DFT results

With DFT (r2SCAN), we obtain for a free-standing 4.91 nm thick (110) film of Mo [Im-3m] (22 atomic layers) a g(EF), electronic density of states per atom at the Fermi level of 0.593 states/(eV atom). With r2SCAN on PBEsol geometries, we obtain for Ru45Al30C25 as a non-crystalline solid (rapidly cooled from the liquid state) (remark: some light atoms bonded to each other; a learned potential made the glass) an electronic DOS N(εF) per atom of 0.44 states/(eV atom). Calculations on Ru48Al12C40 as a non-crystalline solid (rapidly cooled from the liquid state) with LDA on PBEsol geometries (remark: some light atoms bonded to each other; a learned potential made the glass) yield an electronic DOS N(εF) per atom of 0.47 states/(eV atom). With LDA on PBEsol geometries, we obtain for randomly placed F atoms on Mo sites in Mo3Si [Pm-3n] (6.2 per 100 lattice sites, or 8% of the Mo sites) (remark: many defects may have changed form on relaxing) a g(EF), electronic density of states per atom at the Fermi level of 0.52 states/(eV atom). With RPBE on rescaled r2SCAN geometries, we obtain for a substrate-free layer, 0.68 nm thick, parallel to the (100) plane of HfN (hafnium(III) nitride) [Fm-3m, no. 225] (3-layer slab) a g(EF), electronic density of states per atom at the Fermi level of 0.368 states/(eV atom). Calculations on V randomly substituted for Ni in NiSi (nickel monosilicide) [Pnma, no. 62] (3.1 per 100 lattice sites, i.e. 6% of the Ni sublattice, ferromagnetic initialization) with LDA on PBEsol geometries yield a g(EF), electronic density of states per atom at the Fermi level of 0.34 states/(eV atom). Calculations on a free-standing 0.82 nm diameter [10-10] nanowire of TaSi2 [P6222] (30 atoms per repeat, as Ta10Si20) with RPBE on rescaled r2SCAN geometries yield a g(EF), electronic density of states per atom at the Fermi level of 0.585 states/(eV atom). Calculations on Zr randomly substituted for Si in ZrSi2 (zirconium disilicide) [Cmcm, no. 63] (concentration 18% on the silicon sublattice, 11.8 per 100 sites overall) with DFT-PBEsol (remark: the lattice partly rebuilt itself on relaxing; a cell changed shape, which a film might not allow) yield a g(EF), electronic density of states per atom at the Fermi level of 0.46 states/(eV atom). With r2SCAN on PBEsol geometries, we obtain for P randomly substituted for Al in NiAl (nickel monoaluminide) [Pm-3m, no. 221] (concentration 12% on the aluminum sublattice, 6.1 per 100 sites overall) a g(EF), electronic density of states per atom at the Fermi level of 0.34 states/(eV atom). With r2SCAN on PBEsol geometries, we obtain for W randomly substituted for Cu in Cu (copper) [Fm-3m, no. 225] (5.8 defects per 100 lattice sites) a g(EF), electronic density of states per atom at the Fermi level of 0.38 states/(eV atom). Calculations on randomly placed Nb atoms on Ta sites in Ta [Im-3m] (25.0 per 100 lattice sites) with DFT-PBEsol yield a g(EF), electronic density of states per atom at the Fermi level of 1.3 states/(eV atom). Calculations on a free-standing 2.95 nm thick (001) film of NbAs [I41md] (20 atomic layers, unlike faces with the top one Nb-terminated, with 8.3 O atoms/nm² adsorbed in an ordered layer on the top face) with RPBE on rescaled r2SCAN geometries yield a density of states at the Fermi energy per conductor atom of 0.190 states/(eV atom). Calculations on a substrate-free layer, 1.28 nm thick, parallel to the (0001) plane of WC (tungsten monocarbide) [P-6m2, no. 187] (9-atomic-layer slab, W termination on both surfaces, ordered H overlayer adsorbed on the upper one at a coverage of 6.8 atoms/nm²) with PBEsol on rescaled r2SCAN geometries yield a density of states at the Fermi energy per conductor atom of 0.289 states/(eV atom). Calculations on a free-standing [110] NW (diameter 0.56 nm) of PtAl2 (platinum dialuminide) [Fm-3m, no. 225] (6 atoms per unit cell, composition Al4Pt2) with PBEsol + non-self-consistent spin-orbit coupling on rescaled r2SCAN geometries (remark: partly reconstructed from the ideal cut) yield a g(EF), electronic density of states per atom at the Fermi level of 0.733 states/(eV atom). With r2SCAN on PBEsol geometries, we obtain for amorphous Mo45Si30N25 (melt-quenched) (remark: a learned potential made the glass) an electronic DOS N(εF) per atom of 0.44 states/(eV atom). Calculations on Al lattice sites left vacant at random in Ti3Al (trititanium aluminide) [P63/mmc, no. 194] (concentration 25% on the aluminum sublattice, 6.2 per 100 sites overall) with LDA on PBEsol geometries (remark: the lattice partly rebuilt itself on relaxing; a cell changed shape, which a film might not allow; not fully relaxed) yield a g(EF), electronic density of states per atom at the Fermi level of 1.2 states/(eV atom). With DFT-PBEsol, we obtain for disorder due to antisite defects in CaSi (calcium monosilicide) [Cmcm, no. 63] (LRO parameter 0.75, ordered = 1, random = 0) (remark: the lattice partly rebuilt itself on relaxing; a cell changed shape, which a film might not allow) a g(EF), electronic density of states per atom at the Fermi level of 0.38 states/(eV atom) and a per-atom energy increase over the pristine crystal of 0.197 eV atom⁻¹. With PBEsol + non-self-consistent spin-orbit coupling on rescaled r2SCAN geometries, we obtain for a substrate-free layer, 3.1 nm thick, parallel to the (0001) plane of Al3Pd2 [P-3m1, no. 164] (30 atomic layers thick, Al surface and Pd subsurface layers on each side, 1.02 Å apart before relaxation) a g(EF), electronic density of states per atom at the Fermi level of 0.254 states/(eV atom). With LDA on PBEsol geometries, we obtain for Rh randomly substituted for Al in Al (aluminium) [Fm-3m, no. 225] (12.0 defects per 100 lattice sites) a g(EF), electronic density of states per atom at the Fermi level of 0.36 states/(eV atom). With DFT-PBEsol, we obtain for a random distribution of interstitial nitrogen in CoSi (cobalt monosilicide) [P213, no. 198] (concentration of 6.2 per 100 lattice sites, magnetic moments initialized parallel) a g(EF), electronic density of states per atom at the Fermi level of 0.33 states/(eV atom). Calculations on disorder due to antisite defects in AlOs [Pm-3m, no. 221] (chemical long-range order 0.00 (1 ordered, 0 random), spin-polarized from a ferromagnetic start) with DFT-PBEsol (remark: run without spin, though such a defect may be magnetic; the lattice partly rebuilt itself on relaxing; a cell changed shape, which a film might not allow; relaxed without spin) yield a g(EF), electronic density of states per atom at the Fermi level of 0.59 states/(eV atom) and a per-atom energy increase over the pristine crystal of 0.230 eV atom⁻¹. Calculations on Ti30Si45N25 as a non-crystalline solid (rapidly cooled from the liquid state) with r2SCAN on PBEsol geometries (remark: a learned potential made the glass) yield an electronic DOS N(εF) per atom of 0.41 states/(eV atom).